DFT-r2SCAN gives MoTi2Ge2 [P4/mbm, no. 127] a bulk modulus B of 169 GPa.

DFT-r2SCAN predicts that Fe4CoBi5O15 [R3c, no. 161] has a bulk modulus B of 119 GPa.

DFT-r2SCAN gives AlHg2CuS4 [I-4, no. 82] a bulk modulus B of 71 GPa.

DFT-r2SCAN predicts that Ga3Fe2Y3O12 [Ia-3d, no. 230] has a bulk modulus B of 171 GPa.